Computed values

According to r2SCAN meta-GGA, N at the (114)[1-10] Σ9 STGB of fcc Cu (interstitial segregant, 0.92 atoms/nm² of boundary) (remark: a lower structure may exist) has a closest N-Cu approach of 1.95 Å, a Q_Bader of solute N of -1.23 e and a segregation-induced normal expansion of the grain boundary, relative to the undecorated boundary of 0.08 Å.

According to RPBE//rev-vdW-DF2, the reaction SiCH3* + H* → CH4* + Si* on Si/Ti-terminated C54-TiSi2(131) (axes a < b < c) (remark: not checked against measurements) has a reaction energy with each species adsorbed separately of -0.25 eV.

According to DD-r2SCAN, N incorporated on the O sublattice in hexagonal lanthanum sesquioxide (μ_tot(q = 0) = 1 μB, μ_tot(q = -1) = 0 μB) has a (-1/0) thermodynamic transition level above the valence band edge of 2.90 eV and a (-1/0) thermodynamic transition level below the conduction band edge of 3.13 eV.

At the HSE06 on r2SCAN geometries level, Au on Ga's site at the As core of the 90° Shockley partial in GaAs (F-43m) (Burgers vector 1/6⟨112⟩, line along ⟨110⟩, glide plane (111), core structure: glide set, with the double-period reconstruction, one defect per 16.0 Å of line) (remark: the same calculation in r2SCAN missed its lab check in Si; includes the potential of a charged line, which depends on the cell) shows a binding energy to the dislocation (positive = attractive) for a mid-gap Fermi level, charge state -2 at the core and -1 in the bulk of 1.31 eV, an Eb to the dislocation (q = -1, Eb > 0 attractive) of 1.26 eV and an Eb to the dislocation (q = -2, Eb > 0 attractive) of 1.32 eV.

According to HSE06 on r2SCAN geometries, an In atom (bonded to 6 O at 2.08 to 2.27 Å) in In2O3 in the amorphous phase (non-defective cell, melt-quench realization 5) (remark: such values missed their lab check, which had only other elements; a learned potential made the glass) has a ¹¹⁵In NQCC (C_Q) of -198 MHz.

According to harmonic transition-state theory on optB88-vdW//rev-vdW-DF2, the reaction SiH3CH3* → CH3* + SiH3* on Si-terminated tetragonal WSi2(112) precovered with 18.5 W per nm² (surface cell area 1.24 nm²) (remark: the same calculation in rev-vdW-DF2 missed its lab check on clean surfaces' barriers; an adsorbed state may be short-lived; the layer is metastable; only an estimate, as no saddle converged; further bonds break past the saddle) has a log10 of the reverse rate coefficient in s⁻¹ per surface site at 300 °C, for unit coverages of the reacting species of 4.4.

At the HSE06-D3(BJ)//r2SCAN+rVV10 level, the reaction O-H* + Zr(NMe2)4 → O-Zr(NMe2)3* + HNMe2 (first ligand exchange) on monoclinic HfO2(001) bearing 7.6 bridging OH per nm² (hydroxylated) (1.06 nm² supercell) (remark: not checked against measurements; crowded by its periodic images) shows an energy of adsorption of the unreacted species (exothermic taken as negative) of -2.60 eV.

According to r2SCAN+rVV10//rev-vdW-DF2, the reaction MoH2Cp2* → MoHCp2* + H* on Mo(110) precovered with 4.6 H per nm² (surface cell area 1.75 nm²) (remark: the same calculation in rev-vdW-DF2 missed its lab check on clean surfaces' barriers; an adsorbate's ring lies on the surface, and has nearly left its metal) has a barrier height from the adsorbed reactant to the transition state of 0.14 eV.

According to rev-vdW-DF2, solid Sn(PMe3)2Cl4 (molecular crystal, space group P21/c, 2 formula units per primitive cell) (remark: this method missed its lab check on differences between like compounds; melting and decomposition are ignored; this method overstates metal-organics' vapor pressures, on average over tenfold; a very soft mode may overstate the entropy and pressure; this functional's sublimation energies depend on the pseudopotentials) has a common logarithm of the equilibrium vapor pressure in Pa at 200 °C of 0.4 and a common logarithm of the equilibrium vapor pressure in Pa at 250 °C of 1.9.

At the HSE06 ΔSCF level, an O atom (bonded to 2 Si at 1.64 Å with an angle of 145°; 5.0 Å from the defect's centre; 0.7 Å into the Si from the interface) at P on Si's site with added H (charge 0; 3.2 Å into the Si from the interface) in a stack of SiO2/Si(001) interface (remark: atoms' shifts narrowly missed their lab check; one small model of the interface) shows an O 1s core-level shift relative to the same atom in the defect-free structure of 0.02 eV.

According to HSE06 hybrid DFT, an interstitial Mo atom in rhombohedral barium metatitanate (remark: the guest may have taken a host atom's site) has a nearest-neighbor Mo-O distance (charge state +6) of 1.79 Å, a nearest-neighbor Mo-O distance (charge state +5) of 1.80 Å, a nearest-neighbor Mo-O distance (charge state +4) of 1.83 Å and a nearest-neighbor Mo-O distance (charge state +3) of 1.91 Å.

At the r2SCAN meta-GGA level, N_O in amorphous In-Zn oxide (In:Zn = 2:1) (at an O position whose bonds measured 1.94 and 2.03 Å to Zn and 2.19 and 2.20 Å to In before the defect was created) (remark: a learned potential made the glass; not checked against measurements, and a related check on crystals missed; a single hole may be bound too weakly; one site in one model; in a larger cell the conduction band may take its electrons) shows an effective two-electron correlation energy (U_eff) of 0.01 eV.